SG4 gives the (110) surface of PtHg [P4/mmm] (4.2 Å film) (remark: doubtful) a density of states N(E) averaged over approximately EF ± 0.2 eV of 0.536 states/eV per atom.
r2SCAN meta-GGA predicts that a neutral selenium-site vacancy (next to 3 Bi and 2 Sb) in a sheet of Bi2Sb2S3Se3 (supercell size: 30 atoms) has an ionization energy of 5.28 eV.
r2SCAN meta-GGA predicts that the (110) YZr4Ru5 surface [P4/mmm] (t_film = 6.9 Å) has a density of states N(E) averaged over approximately EF ± 0.2 eV of 0.949 states/eV per atom.
SevenNet-l3i5 (machine-learned potential) gives the (001) TiNiP surface [Pnma] (t_film = 6.9 Å) a specific surface energy of 1.82 J m-2.
HSE06 hybrid DFT predicts that the (100) Ga5P4Sb surface [I-4] (t_film = 13.2 Å) has an electron affinity χ of 3.32 eV.
SCAN+rVV10 gives the (10-10) Hf6PtSe2 surface [P-62m] (t_film = 6.4 Å) a density of states N(E) averaged over approximately EF ± 0.2 eV of 0.974 states/eV per atom.
r2SCAN meta-GGA gives an indium substitutional on thallium (site 2 of 2) in AuTlSb [Pna2_1] (site fraction 1/8) a lattice constant a of 6.640 angstrom, a unit-cell edge length b of 14.54 angstrom, a unit-cell parameter c of 6.615 angstrom, a ⟨dNN⟩ (dopant site, 4-fold coordination) of 2.907 angstrom and a volumetric strain based on volume per atom of -0.719 %.
r2SCAN+D3(BJ) predicts that an yttrium substitutional on strontium in SrV2O6 [C2/m] (site fraction 1/6) has a total magnetization of the cell of 1 μB and a maximum atom-resolved spin moment of 0.173 μB.
r2SCAN meta-GGA gives the (100) In3Al2P5 surface [C2] (t_film = 18.1 Å) an ionization energy of 4.84 eV.
r2SCAN meta-GGA predicts that the (010) surface of Pd4Ag [Immm] (7.8 Å film) has an average nearest-neighbor distance ⟨dNN⟩ of 2.724 angstrom, a slab thickness d between the centres of the outermost atoms of 6.195 angstrom and a closest atom–atom distance of 2.685 angstrom.
r2SCAN meta-GGA gives a neutral nickel-site vacancy (site 4 of 4) in YZr2Ni9 [P4/mmm] (supercell size: 48 atoms) a mean radial shift ⟨Δr⟩ of the defect's first neighbours (negative if inward) of 0.012 angstrom and a maximum atomic displacement in the host lattice of 0.136 angstrom.
PBEsol+D3(BJ) gives Mg4B15Ge [P1] (far configuration) a calculated ε(lowest unoccupied) − ε(highest occupied) of 0.000 eV.
WC gives Au9In3Bi2Sb [R3] a density of states N(E) averaged over approximately EF ± 0.4 eV of 0.336 states/eV per atom.
DFT (PBEsol) gives the (110) Sc5As4Se surface [I4/m] (t_film = 18.1 Å) an electron work function of 3.90 eV.
HSE06 hybrid DFT gives an indium substitutional on thallium in Na2AgTlF6 [R3] (site fraction 1/4) a calculated widest DOS gap near the Fermi level EF of 2.849 eV and a calculated ε(lowest unoccupied) − ε(highest occupied) of 2.849 eV.
BLYP predicts that a neutral magnesium-site vacancy (site 3 of 3) in CaMg6VO8 [P4/mmm] (supercell size: 32 atoms, reference: pure elements) (remark: doubtful: it includes the strain energy of another functional's geometry) has a defect formation energy of 2.49 eV.
PET-MAD-S 1.6 (machine-learned potential) predicts that FrCuO [Cmcm] has a bulk elastic modulus of 20 GPa.
r2SCAN meta-GGA predicts that the (100) IrCuZnGa surface [I-4m2] (t_film = 9.5 Å) has a calculated bandgap of 0.00 eV.
r2SCAN meta-GGA predicts that a neutral nitrogen interstitial defect in CuMn4GaSe8 [I-4m2] (supercell size: 28 atoms, reference: pure elements) has a defect formation energy of 2.70 eV.
r2SCAN meta-GGA gives Ga substituting for Al (site 1 of 6) in Ni3CuAl6 [P3m1] (16.7% Ga) a density of states N(E) averaged over approximately EF ± 0.4 eV of 0.213 states/eV per atom.
r2SCAN meta-GGA predicts that Mg2AgPd3Zn2 [Fmmm] (remark: doubtful: it relaxed to a cell whose proportions differ from the given one's by over 8%) has an E_form of -0.52 eV atom⁻¹.
vdW-DF3-opt2 gives the (010) GeS2 surface [Fdd2] (t_film = 15.0 Å) a calculated smallest valence-to-conduction band gap at the same k-point of 1.538 eV.
PBEsol+D3(BJ) gives a cadmium substitutional on indium in InGaSeTe [P6_3mc] (site fraction 1/8) (remark: doubtful) a total magnetization of the cell of 0.476 μB and a maximum atom-resolved spin moment of 0.018 μB.
PBEsol+DMFT gives RuIr2Co2 [R-3m] a maximum PM-phase persistent d-shell moment of 0.642 μB, an instantaneous d-shell moment (maximum over sites) of 1.617 μB and a quasi-particle mass in units of the bare band mass of 1.686.
r2SCAN meta-GGA gives a strontium substitutional on barium (site 2 of 2) in Ba3Cu4P4 [P-3m1] (site fraction 1/9) an energy of substitution of -0.13 eV.
r2SCAN+rVV10 gives the (100) Y2AuSi2 surface [P4/mbm] (t_film = 10.2 Å) an electron work function of 3.12 eV.
HSE06 hybrid DFT gives ZrAuCu [P-6m2] (remark: doubtful: it includes the strain energy of another functional's geometry) an E_form of -0.36 eV atom⁻¹.
r2SCAN meta-GGA gives the (100) Hf4CN surface [I4_1md] (t_film = 11.3 Å) an electron work function of 3.55 eV.
WC predicts that a zirconium substitutional on thallium in PbTl2OsO6 [R-3] (site fraction 1/6) (remark: doubtful: the moment doesn't fit the electron count, so bands are partly filled on this k-mesh) has a total magnetization of the cell of 0.705 μB and a maximum atom-resolved spin moment of 0.327 μB.
HSE06 hybrid DFT predicts that the (100) In4AlPSb4 surface [Imm2] (t_film = 8.9 Å) has an electron affinity χ of 3.67 eV.
r2SCAN meta-GGA predicts that Au3Cu12Zn11Ag [Fmm2] has a lattice constant a of 11.28 angstrom, a unit-cell edge length b of 11.30 angstrom and a unit-cell parameter c of 11.24 angstrom.
HSE06 hybrid DFT gives a silver substitutional on yttrium in fergusonite YNbO4 (site fraction 1/8) a lattice constant a of 6.950 angstrom, a unit-cell edge length b of 11.03 angstrom, a unit-cell parameter c of 5.043 angstrom, a ⟨dNN⟩ (dopant site, 8-fold coordination) of 2.436 angstrom and a volumetric strain based on volume per atom of -0.052 %.